Simulation summary

| Crystal | Space group | Method | Result |
|---|---|---|---|
| orthorhombic Y3Sc2Rh3 | Cmcm, orthorhombic | DFT (r2SCAN) | Y 4d electron count per atom (filled states) 1.9; band center ε_4d − E_F of occupied Y states -2.15 eV; Sc 3d electron count per atom (filled states) 1.8; band center ε_3d − E_F of occupied Sc states -2.11 eV; Rh 4d electron count per atom (filled states) 8.5; band center ε_4d − E_F of occupied Rh states -2.69 eV |
| tetragonal Y2PdAu3Al4 | P-4m2, tetragonal | DFT (r2SCAN) | Al 3p electron count per atom (filled states) 2.4; band center ε_3p − E_F of occupied Al states -3.28 eV |
| C5H5BO4 | P21/c | r2SCAN+rVV10 | C 2p electron count per atom (filled states) 2.7; C 2p-band center vs. VBM (occupied states) -5.20 eV; H 1s electron count per atom (filled states) 0.6; H 1s-band center vs. VBM (occupied states) -7.02 eV; B 2p electron count per atom (filled states) 1.3; B 2p-band center vs. VBM (occupied states) -5.66 eV |
| triclinic C14H12CuN2O8S2 | P-1, triclinic | r2SCAN+rVV10 | C 2p electron count per atom (filled states) 2.8; C 2p-band center vs. VBM (occupied states) -4.59 eV; O 2p electron count per atom (filled states) 4.8; O 2p-band center vs. VBM (occupied states) -3.68 eV; S 3p electron count per atom (filled states) 1.7; S 3p-band center vs. VBM (occupied states) -7.30 eV |
| Hf4IrBi2 | I4/mcm | DFT (r2SCAN) | Hf 5d electron count per atom (filled states) 3.1; band center ε_5d − E_F of occupied Hf states -2.34 eV; Ir 5d electron count per atom (filled states) 7.8; band center ε_5d − E_F of occupied Ir states -3.92 eV; Bi 6s electron count per atom (filled states) 1.7; band center ε_6s − E_F of occupied Bi states -11.55 eV |
| Y8AuGe3Te4 | R-3m | r2SCAN+rVV10 | Ge 4p electron count per atom (filled states) 3.3; band center ε_4p − E_F of occupied Ge states -1.67 eV; Te 5s electron count per atom (filled states) 1.6; band center ε_5s − E_F of occupied Te states -12.11 eV; Te 5p electron count per atom (filled states) 4.6; band center ε_5p − E_F of occupied Te states -3.75 eV |
| tetragonal Na2ReF6 | P4_2/mnm, tetragonal | DFT (r2SCAN) | Re 5d electron count per atom (filled states) 4.3; Re 5d-band center vs. VBM (occupied states) -3.50 eV; F 2p electron count per atom (filled states) 5.6; F 2p-band center vs. VBM (occupied states) -5.15 eV |
| orthorhombic Li4Ra3P4 | Immm, orthorhombic | DFT (r2SCAN) | P 3p electron count per atom (filled states) 4.7; P 3p-band center vs. VBM (occupied states) -1.68 eV |
| Ti6ZnGa2 | C2/m | DFT (r2SCAN) | Ti 3d electron count per atom (filled states) 2.9; band center ε_3d − E_F of occupied Ti states -1.27 eV; Zn 3d electron count per atom (filled states) 9.9; band center ε_3d − E_F of occupied Zn states -7.44 eV; Ga 4s electron count per atom (filled states) 1.2; band center ε_4s − E_F of occupied Ga states -6.62 eV |
| orthorhombic CuGa2O(SeO3)3 | Pmna, orthorhombic | r2SCAN+U | Se 4p electron count per atom (filled states) 2.1; Se 4p-band center vs. VBM (occupied states) -4.86 eV; O 2p electron count per atom (filled states) 4.9; O 2p-band center vs. VBM (occupied states) -2.94 eV |
| pyrochlore gadolinium titanate | - | DFT (r2SCAN) | Gd 5d electron count per atom (filled states) 1.1; Gd 5d-band center vs. VBM (occupied states) -3.00 eV; Gd 4f electron count per atom (filled states) 7.1; Gd 4f-band center vs. VBM (occupied states) -2.53 eV; Ti 3d electron count per atom (filled states) 1.9; Ti 3d-band center vs. VBM (occupied states) -3.18 eV |
| Ca9Sn5 | R-3 | DFT (r2SCAN) | Sn 5s electron count per atom (filled states) 1.7; Sn 5s-band center vs. VBM (occupied states) -6.59 eV; Sn 5p electron count per atom (filled states) 4.3; Sn 5p-band center vs. VBM (occupied states) -1.16 eV |